Calculated properties

Crystal; System; Functional; Remark; Result
a-In2O3; O atom (bonded to 4 In at 2.09 to 2.39 Å), defect-free, quenched sample 6; r²SCAN with semicore states; "such values missed their lab check; a learned potential made the glass"; oxygen-17 quadrupolar coupling C_Q 2.58 MHz
α-cristobalite SiO2(101) with 4.9 single silanols per nm²; band of the O-H stretch of OH bonded to Ge (one mode per cell) at the reacting site before the step Ge-O-H* + Hf(NMe2)4 → Ge-O-Hf(NMe2)3* + HNMe2 (earlier: GeCl4 binds at O-H and loses Cl as HCl, then H2O replaces the grafted group's Cl with OH, releasing HCl (three times)), 1.6 nm² cell; PBEsol; such values missed their lab check in r2SCAN+rVV10; harmonic frequency 3699 cm⁻¹
non-crystalline Ga-Zn oxide of metal composition Ga:Zn = 1:2; "O atom (bonded to 2 Ga and 2 Zn; 3.75 Å from the defect) at interstitial H (charge -1; as a hydroxyl; nearest metals Zn at 2.4 Å, Zn at 2.5 Å, Ga at 2.6 Å, Zn at 2.7 Å and Ga at 3.2 Å)"; LAK on r²SCAN geometries; "such values missed their lab check; a learned potential made the glass; the structure isn't a minimum in HSE06; metals trap two of the electrons, and in HSE06 such forms are almost never as stable as charge +1; includes a lasting rearrangement of the glass"; oxygen-17 quadrupolar coupling C_Q -2.92 MHz
amorphous CaMgSi2O6; one N2 molecule, at one cell's bottleneck, in a ring of 2 Ca, 1 Mg, 3 Si and 6 O atoms, centred 1.46 Å from the nearest atom of the undisturbed glass, closest contact N to O 2.38 Å; r²SCAN on r²SCAN+rVV10 geometries; "not checked against measurements; a learned potential made the glass; bonds of the glass change; a lower path may be missing"; "energy barrier for permeation from the gas phase to the highest saddle point on the most favourable path through the glass 3.23 eV; migration energy Em (deepest site to the peak of the lowest-barrier path across the glass) 2.32 eV"